Computed values

Formula  Space group  Case  Functional  Remark  Result
amorphous InGaZnO4 of low density (4.75 g/cm³)  -  In atom (bonded to 5 O; 3.98 Å from the defect) at an O vacancy holding one H (charge +1; as H on metal; the missing O was bonded to 2 In, 1 Ga and 1 Zn; nearest metals Zn at 2.1 Å, Ga at 2.2 Å, In at 2.6 Å, In at 2.7 Å and Ga at 3.3 Å)  LAK on r²SCAN geometries  such values missed their lab check, which had only other elements; a learned potential made the glass  ¹¹⁵In NQCC (C_Q) 215 MHz
cubic Y2O3  Ia-3  interstitial Ti  r2SCAN  the spin is unsure; a lower state may be missing  number of unpaired spins in charge state +4 0.0; number of unpaired spins in charge state +3 1; number of unpaired spins in charge state +2 2; number of unpaired spins in charge state +1 3; Ti local moment for q = +3 (PAW sphere) 0.79 Bohr magnetons; Ti local moment for q = +2 (PAW sphere) 1.46 Bohr magnetons
Hf(OMe)4 adsorbed on bare monoclinic WO3(001)  -  coverage 0.92 per nm², intact  r²SCAN+rVV10  partly dissociated, with a bond stretched by over 18%  shortest bond from adsorbate Hf to surface O 2.25 Å; shortest bond from adsorbate O to surface W 2.11 Å; largest Hf-O bond length change, adsorbed minus free molecule 0.440 Å; largest C-O bond length change, adsorbed minus free molecule 0.047 Å
Li and In co-doped wurtzite ZnO (25% and 25% of cation sites, respectively)  -  stress-free, one quasi-random Zn24Li12In12O48 cell  r²SCAN+rVV10  -  average Born effective charge of Zn perpendicular to the c axis 2.06 e; mean transverse (Born) effective charge Z*_T of Zn for displacement and polarization along c 2.08 e; average Born effective charge of Li perpendicular to the c axis 1.04 e; mean transverse (Born) effective charge Z*_T of Li for displacement and polarization along c 1.04 e; average Born effective charge of In perpendicular to the c axis 2.90 e; mean transverse (Born) effective charge Z*_T of In for displacement and polarization along c 3.22 e